1. uncovered (111) face of platinum, surface Pt atom (bonded to 9 Pt, and to O of the adsorbate; level with the adsorbate-free surface's top heavy atom; one of 2 alike) beside intact adsorbed OH, adsorbed at a surface density of 0.94 × 10¹⁴ per cm²: RPBE ΔSCF on r2SCAN+rVV10 geometries E_B(Pt 4f7/2) (E_F = 0, calibrated to one experimental line) 71.09 eV, Pt 4f7/2 BE shift from the substrate signal 0.03 eV